Simulation summary

When adsorbed Cl2 on the Si0.5Ge0.5(100)-2×1 surface with singly H-terminated dimers (one H per dimer atom) (coverage 0.82 per nm², reacted: split into Cl (on Ge) and Cl (on Si), 1 Cl-Cl bond opened) is calculated with r2SCAN+rVV10 (remark: not checked against measurements; one random arrangement of the alloy; other products may be lower), the E_ads for reactive adsorption from the gas phase (negative if exothermic) is -3.45 eV.
When an O atom (bonded to 3 Ga; to 2 In and 2 Ga without the defect; 1.57 Å from the defect) at an O vacancy (charge +2; the missing O was bonded to 1 In and 2 Ga; nearest metals In at 2.1 Å, Ga at 2.2 Å, Ga at 2.3 Å, Ga at 2.7 Å and Ga at 3.2 Å) in a-InGaO (In:Ga = 1:1) is calculated with r2SCAN (remark: such values missed their lab check; a learned potential made the glass; includes a lasting rearrangement of the glass; the sign means little, as η is near 1), the C_Q(¹⁷O) is -4.06 MHz and the η (EFG) is 0.91.
We ran r2SCAN on r2SCAN+rVV10 geometries on the reaction Si-O + H2O → Si-OH + H-O of one molecule with one Si-O bond in amorphous Na2Si2O5 network (lowest obtained in a survey of bonds of the same type) (remark: barely checked against measurements; a learned potential made the glass; probably about 0.2 eV too low, to judge by coupled cluster on molecules; the search is unsure in glasses with a metal; the attacked bond doesn't fully break) and found that its E_TS (vs. free gas + empty glass) is 0.16 eV.
When near-interface regular oxygen atom, a-SiO2 on a-InGaZnO4 (3.1 Å into the amorphous InGaZnO4 from interface 2, total charge +1, reaction: O-H → H on another O, sought towards the channel's middle) is calculated with HSE06 (remark: one path at one site in one model; the reactants have a lower arrangement; not checked against measurements), the forward energy barrier is 0.11 eV and the reaction energy is 0.00 eV.
When near-interfacial H_i defect in an a-Al2O3/a-InGaZnO4 stack (within amorphous InGaZnO4, 0.4 Å off interface 2, attached to 1 O in charge state q = +1, to 1 In in charge state q = -1) is calculated with HSE06 (remark: one site in one model; one charge is only metastable; the glass itself may hold the carrier; its depth differs with its charge; this method missed its lab check), the (+1/-1) charge transition level above the VBM of amorphous InGaZnO4 is 3.54 eV, the E_C − E_t (+1/-1, a-InGaZnO4) is -0.92 eV, the (+1/-1) charge transition level above the VBM of amorphous Al2O3 is 3.42 eV and the E_C − E_t (+1/-1, a-Al2O3) is 2.02 eV.
We ran optB88-vdW//rev-vdW-DF2 on the bond scission of adsorbed CH3NH2 that gives CH2NH2* and H* on copper (111) (remark: the same calculation in rev-vdW-DF2 missed its lab check) and found that its forward barrier E_a,fwd, referenced to the adsorbed reactant is 1.54 eV and its E_TS − E(gas-phase reactant) is 0.68 eV.
When reacted MeCHO (turned into C2H5O (with H from the slab, on Si)) on Si(100)-(2×1) with two H atoms per dimer, one at each end (at a coverage of 0.85/nm²) is calculated with r2SCAN on r2SCAN+rVV10 geometries (remark: other products may be lower), the E_vac(with adsorbate) − E_vac(without adsorbate) is -0.09 eV.
When a substrate-free HfO2 film 5 cation layers thick, cut parallel to the (-111) plane of the monoclinic P21/c crystal (O → 2 F substitution, 4 per 44 Å² on each side) is calculated with PBEsol on r2SCAN+rVV10 geometries (remark: not checked against measurements), the specific surface energy (mean of both faces, relative to the crystal and free HF and H2O at 0 K) is -0.89 J m-2, the relative energy (references: monoclinic P21/c bulk, free HF and free H2O, 0 K) is -242.0 meV per cation, the reaction energy relative to the bare film per O replaced by 2 F, consuming HF and releasing H2O (negative if favorable) is -1.406 eV and the absolute value of the vacuum-level discontinuity across the film is 0.00 eV.
We ran HSE06 on a substitutional carbon impurity at the aluminum site in corundum (alumina) (charge +3, spin 1, about C1 symmetry, nucleus: O with 3 Al at 1.79 to 1.86 Å, 2.67 Å from the atom with the most spin) and found that its spin-up minus spin-down p occupation in the atom's PAW sphere is 0.039 electrons.
We ran transition-state theory on optB88-vdW//r2SCAN+rVV10 on the reaction O-H* + Si3H8 → O-SiH2(SiH3)* + SiH4 on a-SiO2 slab with 4.1 surface OH per nm² (1.45 nm² supercell, gas pressure 10 Pa) (remark: r2SCAN+rVV10 missed its lab check on sticking probabilities; one patch of a glass that a learned potential made; the slab has a lower form; with estimated vibrations) and found that its log10 of the net turnover frequency in s⁻¹ at 150 °C, neglecting competing reactions is -13.4, its log10 of the net turnover frequency in s⁻¹ at 250 °C, neglecting competing reactions is -11.1, its log10 of the net turnover frequency in s⁻¹ at 350 °C, neglecting competing reactions is -9.5 and its log10 of the net turnover frequency in s⁻¹ at 450 °C, neglecting competing reactions is -8.4.
We ran RPBE on rescaled r2SCAN geometries on a freestanding NW (wire axis ∥ [100], D = 1.17 nm) of IrAl in Pm-3m (24 atoms per unit cell, composition Al12Ir12) and found that its N(E_F) is 0.356 states/(eV atom).
When a substitutional copper impurity at the rhodium site in RhAl (rhodium aluminide) in Pm-3m is calculated with RPBE + defect scattering theory (remark: not checked against measurements), the residual resistivity per atomic percent in the dilute limit is 7.27 μΩ cm per at.%.
We ran PBEsol on P42/nmc Hf0.5Zr0.5O2 containing 1.56% uncompensated V_O per O site (0% biaxial strain relative to the polar phase's (001) plane, lowest-energy orientation for this phase, one Hf16Zr16O63 SQS cell) (remark: the same calculation in r2SCAN+rVV10 missed its lab check) and found that its average clamped static dielectric constant is 76.0, its static relative permittivity perpendicular to the film plane, strain held fixed, 4-fold axis lying in the plane is 105.4, its lowest principal clamped static permittivity ε^S is 18.7, its middle principal static relative permittivity at fixed strain is 94.4 and its highest principal static k value at fixed strain is 114.9.
When a substrate-free ZrO2 film 8 cation layers thick, cut parallel to the (-101) plane of the monoclinic P21/c crystal (NH3 adsorbed on both faces, 3 per 35 Å² on each) is calculated with r2SCAN+rVV10 (remark: not checked against measurements; some molecules are loosely bound and turn easily; sensitive to the arrangement of H; the k-mesh can miss a band edge), the ionization energy of the surface with the higher vacuum level is 4.72 eV and the ionization potential (IP) at the face with the lower vacuum level is 4.24 eV.
We ran PBE0-D3(BJ)/SMD//B3LYP-D4 on the wet-etch step in which aqueous F⁻ breaks the Si-Ge bond of the SiGe cluster model Si(OH)3-GeH3 (explicit solvation by 3 further H2O, 1 mol dm⁻³ etchant, by an associative mechanism) (remark: this method missed its lab check; ωB97M-V's barriers for Ge and SiGe are far above those from measured etch rates) and found that its Δ‡G at 25 °C (greatest increase from the reactants or any preceding local minimum) is 41.1 kJ/mol and its log10 of the Eyring rate constant per bond (s⁻¹) at 25 °C and 1 M etchant is 5.6.
When LaCu2 in P6/mmm (r2SCAN structure) is calculated with PBEsol + Boltzmann transport with a constant relaxation time (remark: the same calculation in r2SCAN missed its lab check on Hall coefficients for a constant mean free path; the mean Hall coefficient's sign depends on the scattering that is assumed), the weak-field ordinary Hall coefficient at 295 K with the magnetic field along the a axis is -0.823 ×10⁻¹⁰ m³/C, the low-field ordinary Hall coeff. (295 K, B ∥ c, n-type negative) is -1.07 ×10⁻¹⁰ m³/C and the direction-averaged initial slope dρ_H/dB of the ordinary Hall resistivity at 295 K (negative if electron-like) is -0.905 ×10⁻¹⁰ m³/C.